{"formula": "H–Si(111) (one Si–H bond per top-layer atom)", "case": "C atom (in C5H9O2; bonded to H, O and 2 C) of reacted acetylacetone (enol) (turned into C5H9O2 (with H from the slab, on Si)), 0.87 nm⁻² coverage", "xc": "r2SCAN on r2SCAN+rVV10 geometries", "remark": "other products may be lower", "atoms-in-molecules (AIM) charge on C in the ground state [e]": 0.51, "Bader charge on C in the core-hole state, including the charge of the hole [e]": -0.61, "core-hole-induced increase in the adsorbate's Bader electron count (overestimates CT)": 0.17}
{"formula": "0.25 ML O(fcc)/Ir(111)-(2×2)", "case": "C atom (bonded to 3 H and N; C-N 1.40 Å; one of 2 alike) of intact adsorbed SiMe2(NMe2)2, 0.98 nm⁻² coverage", "xc": "r2SCAN on r2SCAN+rVV10 geometries", "atoms-in-molecules (AIM) charge on C in the ground state [e]": 0.43, "Bader charge on C in the core-hole state, including the charge of the hole [e]": -0.71, "core-hole-induced increase in the adsorbate's Bader electron count (overestimates CT)": 0.57}
{"formula": "bare W(110)", "case": "C atom (in C8H23N4Ti; bonded to 3 H and N; one of 6 alike) of reacted Ti(NMe2)4 (split into C8H23N4Ti (on W) and H (on W)), coverage 0.88 per nm²", "xc": "r2SCAN on r2SCAN+rVV10 geometries", "remark": "other products may be lower", "atoms-in-molecules (AIM) charge on C in the ground state [e]": 0.38, "range (max − min) of C 1s shifts over like atoms in the initial-state approximation [eV]": 0.22}
{"formula": "α-cristobalite SiO2(101) surface with 4.9 single silanol groups per nm²", "case": "C atom (in C10H24N3W; bonded to N and 3 C; one of 2 alike) of the adsorbed product of the step O-H* + W(NtBu)2(NMe2)2 → O-W(NtBu)2(NMe2)* + HNMe2, 0.61 nm⁻² coverage", "xc": "r2SCAN on r2SCAN+rVV10 geometries", "remark": "the product may have lower forms", "atoms-in-molecules (AIM) charge on C in the ground state [e]": 0.43, "Bader charge on C in the core-hole state, including the charge of the hole [e]": -0.69, "core-hole-induced increase in the adsorbate's Bader electron count (overestimates CT)": 0.10, "range (max − min) of C 1s shifts over like atoms in the initial-state approximation [eV]": 0.13}
{"formula": "amorphous InGaZnO4 with 6.9 OH per nm²", "case": "C atom (bonded to 3 H and C; one of 3 alike) of intact adsorbed InEt3, coverage 0.86 per nm²", "xc": "r2SCAN on r2SCAN+rVV10 geometries", "remark": "one small patch, and a learned potential made the glass; the surface is metastable, as it has a lower form", "atoms-in-molecules (AIM) charge on C in the ground state [e]": -0.03, "Bader charge on C in the core-hole state, including the charge of the hole [e]": -1.11, "core-hole-induced increase in the adsorbate's Bader electron count (overestimates CT)": 0.06, "range (max − min) of C 1s shifts over like atoms in the initial-state approximation [eV]": 0.11}
{"formula": "bare (010) surface of NiSi (space group Pnma, b < a and b < c)", "case": "C atom (in C2H5; bonded to 2 H and C, and to Si of the surface) of reacted AlEt3 (split into C4H10Al (on Ni) and C2H5 (on Si)), 0.89 nm⁻² coverage", "xc": "r2SCAN on r2SCAN+rVV10 geometries", "remark": "the thin slab distorts; the surface is metastable, as it has a lower form; other products may be lower", "atoms-in-molecules (AIM) charge on C in the ground state [e]": -0.61, "Bader charge on C in the core-hole state, including the charge of the hole [e]": -1.37, "core-hole-induced increase in the adsorbate's Bader electron count (overestimates CT)": 0.48}
{"formula": "amorphous Al2O3 with 7.2 OH per nm²", "case": "C atom (in a molecule with no bond to the surface; bonded to 2 O and C) of intact adsorbed CF3COOH, coverage 0.90 per nm²", "xc": "r2SCAN on r2SCAN+rVV10 geometries", "remark": "one small patch, and a learned potential made the glass; the surface is metastable, as it has a lower form; at best metastable, as a reacted form is lower", "atoms-in-molecules (AIM) charge on C in the ground state [e]": 1.80}
{"formula": "clean (100) surface of MgO", "case": "C atom (bonded to 3 H and Si; one of 3 alike) of intact adsorbed SiMe3Cl, 0.71 nm⁻² coverage", "xc": "r2SCAN on r2SCAN+rVV10 geometries", "remark": "at best metastable, as a reacted form is lower", "atoms-in-molecules (AIM) charge on C in the ground state [e]": -0.80, "Bader charge on C in the core-hole state, including the charge of the hole [e]": -1.45, "core-hole-induced increase in the adsorbate's Bader electron count (overestimates CT)": 0.09}
{"formula": "CoAl", "sg": "Pm-3m", "case": "interstitial C, most stable site, C next to 2 Co and 4 Al", "xc": "DFT-r2SCAN", "remark": "run without spin, though r2SCAN would give the crystal moments", "Bader charge on C [e]": -1.97, "QTAIM atomic basin volume of C [Å3]": 11.5}
{"formula": "adsorbate-free Rh(111)", "case": "C atom (in C8H10O2Ru; bonded to 3 C and Ru; one of 2 alike) of the adsorbed product of the step Ru(dmbd)(CO)3 → Ru(dmbd)(CO)2* + CO* (dmbd = 2,3-dimethylbutadiene), 1.01 nm⁻² coverage", "xc": "r2SCAN on r2SCAN+rVV10 geometries", "remark": "the product may have lower forms", "atoms-in-molecules (AIM) charge on C in the ground state [e]": -0.10, "range (max − min) of C 1s shifts over like atoms in the initial-state approximation [eV]": 0.10}
{"formula": "gaseous methyltrioxorhenium (ReO3Me)", "case": "C atom (bonded to 3 H and Re), isolated molecule", "xc": "r2SCAN on r2SCAN+rVV10 geometries", "atoms-in-molecules (AIM) charge on C in the ground state [e]": -0.37, "Bader charge on C in the core-hole state, including the charge of the hole [e]": -1.17}
{"formula": "Ru(0001) with 1 ML of H in fcc sites", "case": "C atom (bonded to 3 H and C) of intact adsorbed BuNH2, 0.99 nm⁻² coverage", "xc": "r2SCAN on r2SCAN+rVV10 geometries", "atoms-in-molecules (AIM) charge on C in the ground state [e]": 0.01}
{"formula": "hydroxylated m-HfO2(-111) with terminal and bridging OH coverages of 2.3 and 2.3 nm⁻²", "case": "C atom (in C2H7OSi; bonded to 3 H and Si; one of 2 alike) of the adsorbed product of the step O-SiMe2(NMe2)* + H2O → O-SiMe2(OH)* + HNMe2 (earlier: SiMe2(NMe2)2 binds at O-H and loses NMe2 as HNMe2), 0.76 nm⁻² coverage", "xc": "r2SCAN on r2SCAN+rVV10 geometries", "remark": "the product may have lower forms", "atoms-in-molecules (AIM) charge on C in the ground state [e]": -0.81, "Bader charge on C in the core-hole state, including the charge of the hole [e]": -1.42, "core-hole-induced increase in the adsorbate's Bader electron count (overestimates CT)": 0.12}
{"formula": "uncovered (111) face of CoSi2 with a terminal silicon–cobalt–silicon trilayer", "case": "C atom (bonded to H and 2 C, and to Si and Co of the surface) of intact adsorbed MgCp2, 0.91 nm⁻² coverage", "xc": "r2SCAN on r2SCAN+rVV10 geometries", "remark": "partly dissociated, with a bond stretched by over 18%", "atoms-in-molecules (AIM) charge on C in the ground state [e]": -0.59, "Bader charge on C in the core-hole state, including the charge of the hole [e]": -1.32, "core-hole-induced increase in the adsorbate's Bader electron count (overestimates CT)": 0.63}
{"formula": "Si0.5Ge0.5(100) passivated with OH on the Si end and H on the Ge end of every dimer, switching sides from one dimer to the next in the row", "case": "C atom (in CO2; bonded to 2 O, and to Ge of the surface) of reacted CO2 (inserted into a surface Ge-Si bond), 0.82 nm⁻² coverage", "xc": "r2SCAN on r2SCAN+rVV10 geometries", "remark": "one random arrangement of the alloy; other products may be lower", "atoms-in-molecules (AIM) charge on C in the ground state [e]": 1.32}
{"formula": "NH2/NH-terminated a-Si3N4 (4.3 NH2 nm⁻², 4.3 NH nm⁻²)", "case": "C atom (in C5HF6O2, which has no bond to the surface; bonded to H and 2 C) of reacted hexafluoroacetylacetone (enol) (split into C5HF6O2 (with no bond to the surface) and H (on N)), 0.86 nm⁻² coverage", "xc": "r2SCAN on r2SCAN+rVV10 geometries", "remark": "one small patch, and a learned potential made the glass; the surface is metastable, as it has a lower form; other products may be lower", "atoms-in-molecules (AIM) charge on C in the ground state [e]": 0.01, "Bader charge on C in the core-hole state, including the charge of the hole [e]": -1.22, "core-hole-induced increase in the adsorbate's Bader electron count (overestimates CT)": 0.09}
{"formula": "(110) surface of molybdenum with a 2×1 superstructure of oxygen in threefold hollows at half-monolayer coverage", "case": "C atom (bonded to 2 C, and to 3 Mo of the surface; one of 2 alike) of intact adsorbed 3-hexyne, 0.89 nm⁻² coverage", "xc": "r2SCAN on r2SCAN+rVV10 geometries", "remark": "a bond of the surface opens", "atoms-in-molecules (AIM) charge on C in the ground state [e]": -0.58, "Bader charge on C in the core-hole state, including the charge of the hole [e]": -1.30, "core-hole-induced increase in the adsorbate's Bader electron count (overestimates CT)": 0.93, "range (max − min) of C 1s shifts over like atoms in the initial-state approximation [eV]": 0.08}
{"formula": "clean (110) surface of RuAl", "case": "C atom (bonded to 3 H and C; one of 2 alike) of intact adsorbed AlMe2(OiPr), 1.00 nm⁻² coverage", "xc": "r2SCAN on r2SCAN+rVV10 geometries", "remark": "at best metastable, as a reacted form is lower", "atoms-in-molecules (AIM) charge on C in the ground state [e]": -0.01, "Bader charge on C in the core-hole state, including the charge of the hole [e]": -1.11, "core-hole-induced increase in the adsorbate's Bader electron count (overestimates CT)": 0.45, "range (max − min) of C 1s shifts over like atoms in the initial-state approximation [eV]": 0.08}
{"formula": "clean (100) surface of TiN", "case": "C atom (bonded to O and Mo, and to Ti of the surface) of intact adsorbed Mo(CO)6, 0.86 nm⁻² coverage", "xc": "r2SCAN on r2SCAN+rVV10 geometries", "atoms-in-molecules (AIM) charge on C in the ground state [e]": 0.41, "Bader charge on C in the core-hole state, including the charge of the hole [e]": -0.29, "core-hole-induced increase in the adsorbate's Bader electron count (overestimates CT)": 1.09}
{"formula": "4H-silicon carbide", "case": "H–C complex (H_i–C_i), 4H host, defect of charge -1 at the C site having 4 Si atoms between 1.88 and 1.90 Å away", "xc": "DFT-r2SCAN", "net atomic charge from Bader analysis for one C atom 0.5 Å from the center of the defect [e]": -1.32, "net atomic charge from Bader analysis for one C atom 1.7 Å from the center of the defect [e]": -1.98, "net atomic charge from Bader analysis for one Si atom 1.9 Å from the center of the defect [e]": 2.75, "net atomic charge from Bader analysis for one Si atom 2.0 Å from the center of the defect [e]": 2.79, "net atomic charge from Bader analysis for one Si atom 2.2 Å from the center of the defect [e]": 2.75, "net atomic charge from Bader analysis for one C atom 2.2 Å from the center of the defect [e]": -2.71}
{"formula": "clean (-111) face of ZrO2 in the monoclinic phase", "case": "C atom (in C5HF6O2; bonded to 3 F and C; one of 2 alike) of reacted hexafluoroacetylacetone (enol) (split into C5HF6O2 (on Zr) and H (on O)), 0.75 nm⁻² coverage", "xc": "r2SCAN on r2SCAN+rVV10 geometries", "remark": "other products may be lower", "atoms-in-molecules (AIM) charge on C in the ground state [e]": 1.86, "Bader charge on C in the core-hole state, including the charge of the hole [e]": 0.91, "core-hole-induced increase in the adsorbate's Bader electron count (overestimates CT)": 0.12, "range (max − min) of C 1s shifts over like atoms in the initial-state approximation [eV]": 0.21}
{"formula": "gaseous tetrakis(diethylamido)titanium (Ti(NEt2)4)", "case": "C atom (bonded to 2 H, N and C; one of 8 alike), free gas-phase molecule", "xc": "r2SCAN on r2SCAN+rVV10 geometries", "atoms-in-molecules (AIM) charge on C in the ground state [e]": 0.42, "Bader charge on C in the core-hole state, including the charge of the hole [e]": -0.73, "range (max − min) of C 1s shifts over like atoms in the initial-state approximation [eV]": 0.27}
{"formula": "(SH + H)/Ge(100)-(2×1) (one pair per dimer, all SH on one side of the row)", "case": "C atom (in C3H9Si; bonded to 3 H and Si; one of 3 alike) of the adsorbed product of the step S-H* + SiMe3(NMe2) → S-SiMe3* + HNMe2, 0.78 nm⁻² coverage", "xc": "r2SCAN on r2SCAN+rVV10 geometries", "remark": "the product may have lower forms", "atoms-in-molecules (AIM) charge on C in the ground state [e]": -0.70, "Bader charge on C in the core-hole state, including the charge of the hole [e]": -1.41, "core-hole-induced increase in the adsorbate's Bader electron count (overestimates CT)": 0.14, "range (max − min) of C 1s shifts over like atoms in the initial-state approximation [eV]": 0.09}
{"formula": "adsorbate-free Cu(111)", "case": "C atom (bonded to 3 H and C) of intact adsorbed MeCHO, 1.14 nm⁻² coverage", "xc": "r2SCAN on r2SCAN+rVV10 geometries", "remark": "the hole is probably overscreened in this small cell; a charge-transfer final state, so the main line may lie higher", "Bader charge on C in the core-hole state, including the charge of the hole [e]": -1.10, "core-hole-induced increase in the adsorbate's Bader electron count (overestimates CT)": 0.69}
{"formula": "gaseous bis(tert-butylimido)bis(dimethylamido)tungsten (W(NtBu)2(NMe2)2)", "case": "C atom (bonded to 3 H and N; one of 4 alike), free gas-phase molecule", "xc": "r2SCAN on r2SCAN+rVV10 geometries", "atoms-in-molecules (AIM) charge on C in the ground state [e]": 0.39, "Bader charge on C in the core-hole state, including the charge of the hole [e]": -0.76}
{"formula": "clean (10-10) surface of GaN", "case": "C atom (bonded to 2 O and C, and to N of the surface) of intact adsorbed acetic acid, 1.01 nm⁻² coverage", "xc": "r2SCAN on r2SCAN+rVV10 geometries", "remark": "at best metastable, as a reacted form is lower", "atoms-in-molecules (AIM) charge on C in the ground state [e]": 1.34, "Bader charge on C in the core-hole state, including the charge of the hole [e]": 0.23, "core-hole-induced increase in the adsorbate's Bader electron count (overestimates CT)": 0.64}
{"formula": "bare (111) slab of bixbyite-phase In2O3", "case": "C atom (in C2H3O2; bonded to 3 H and C) of reacted acetic acid (split into C2H3O2 (on In) and H (on O)), 0.56 nm⁻² coverage", "xc": "r2SCAN on r2SCAN+rVV10 geometries", "remark": "other products may be lower", "atoms-in-molecules (AIM) charge on C in the ground state [e]": 0.00, "Bader charge on C in the core-hole state, including the charge of the hole [e]": -1.09, "core-hole-induced increase in the adsorbate's Bader electron count (overestimates CT)": 0.15}